* amorphous Al3O3N, reaction Al-N + H2 → Al-H + H-N of one molecule with one Al-N bond, at one 2.04 Å bond picked for a low transition state, with the attacked Al bonded to 1 O and 3 N, and the leaving N to 4 Al at angles of 107°, 110° and 112° to the bond: transition-state theory on r²SCAN+rVV10 (remark: not checked against measurements; a learned potential made the glass; other bonds change too; may be several orders of magnitude too high; the search is unsure in glasses with a metal; no tunnelling or back reaction) log10 of the first-order rate constant in s⁻¹ at 25 °C for a molecule adjacent to the bond 2.8, log10 per-bond rate (s⁻¹, equilibrated with 1 bar of gas, 25 °C) -16.3
* intermediate (IM) on the aqueous-phase pathway for Al–As bond breaking by HBr in the Al(OH)2(H2O)-AsH2 cluster model of AlAs, 3 further explicit waters, etchant at 1 mol/L, its parts already together, direct path with no adduct; at this point: with the bond whole and no new group other than water on the metal: B3LYP-D4/C-PCM aluminum–arsenic separation along the bond to the leaving group 2.934 angstrom
* reaction cyclo[CH2CH2CHCHCH]* → CpH* + H* on Si-terminated ZrSi2(021) (axes c < a < b): rev-vdW-DF2 (remark: not checked against measurements) ΔrE for separately adsorbed species -0.13 eV
* bare GaN(10-10), reacted iPrOH (split into C3H7O (on Ga) and H (on N)), coverage 1.01 per nm²: r²SCAN on r²SCAN+rVV10 geometries (remark: other products may be lower) ΔE_vac relative to the adsorbate-free surface -0.10 eV
* diffusion of the pair of substitutional Cl and a vacancy on Cu sites along the (101)[010] symmetric tilt grain boundary in θ-CuAl2: r2SCAN (remark: not checked against measurements; the defect's lowest form includes an antisite, and might come apart; a path might leave an antisite behind; a lower structure of the clean boundary exists; a lower path may exist) activation energy for migration along [010] 2.46 eV, activation energy for migration along [-101] 2.46 eV, minimum migration barrier over directions, relative to the bulk value 1.09 eV, migration barrier in the easiest direction minus the bulk's, plus the segregation energy -0.37 eV
* diamond-structure Si (Fd-3m) in which V replaces 1.56% of the atoms (N_V = 7.7×10²⁰ cm⁻³), periodic neutral impurities, r2SCAN lattice of the undoped host: r2SCAN (remark: not checked against measurements) calculated lattice-strain component of ΔEg upon doping 0.009 eV
* zinc-blende SiGe, (V_Si + P_Ge) complex, ordered alloy, total magnetic moment 2 μB for q = -1 and 1 μB for q = -2: HISS + one-dimensional multiphonon theory with HSE06 coupling (remark: the spin is unsure; from an extrapolated curve; such values missed their lab check badly, and real capture can be far faster) direct multiphonon electron capture cross-section at 300 K, charge state -1 1.6e-16 cm²
* reaction HCOOH* → HCO* + OH* on Mo(110) precovered with 1.1 PhMe per nm², surface cell area 1.75 nm²: harmonic transition-state theory on rev-vdW-DF2 (remark: this method missed its lab check on clean surfaces' barriers; any barrier to entering the layer is left out) log10(reaction probability per collision from the gas) at 300 °C, site blocking by the layer ignored 0.0